DFT results

Ge1 Ir3 Si1 (No. 10), 1 + 1 superlattice | PET-OMat-S (machine-learned potential) | modulus of rigidity (Hill average): 84.89 GPa | Hill-averaged Young's modulus: 225.9 GPa | νH: 0.331 | vL (polycrystal): 4.744 km s⁻¹ | polycrystalline shear wave velocity: 2.386 km s⁻¹ | ΘD (elastic): 322.4 K
Mo1 N1 Nb1 (No. 129) | TPSS | average DOS within approximately ±0.4 eV of the Fermi level: 0.315 states/eV per atom
Nb2 Se3 (No. 11) | GGA-PBEsol | average DOS within approximately ±0.4 eV of the Fermi level: 0.449 states/eV per atom
Ca2SiGeO6 (Fm-3m), 1 + 1 superlattice | r²SCAN | mean atomic volume: 10 Å^3/atom
Al1 Co1 Ni1 Ta1 (No. 216), 1 + 1 superlattice | r²SCAN | incompressibility: 219 GPa
Al1 Ga1 N2 (No. 156), 3 + 3 superlattice | DFT-LDA | mean atomic volume: 11 Å^3/atom
Ti (P6/mmm) | r²SCAN | unit-cell edge length a: 4.570 angstrom | unit-cell edge length c: 2.824 angstrom | density: 4.667 g/cc | mean NN distance: 2.701 angstrom | mean nearest-neighbour (NN) distance of titanium for a coordination number of 11: 2.898 angstrom; vs measured: a = 4.625, c = 2.813 Å (ω, hexagonal, 298 K); Ti (α, hexagonal, P63/mmc): density = 4.5 g/cm³
HfZrO4 (P21), 2 + 2 superlattice | r²SCAN | mean atomic volume: 11 Å^3/atom
Cr1 Hf2 Zn1 (No. 123) | r²SCAN | average DOS within approximately ±0.4 eV of the Fermi level: 1.027 states/eV per atom
Ti2Mn (I4/mmm) | GGA-PBEsol | E_form: -0.2 eV atom⁻¹
AgGa3AsPSe2 (Pmm2), 3 + 3 superlattice | HSE | theoretical electronic band gap: 1.3 eV
YRuPd (Imma) | HLE17 | average DOS within approximately ±0.4 eV of the Fermi level: 0.700 states/eV per atom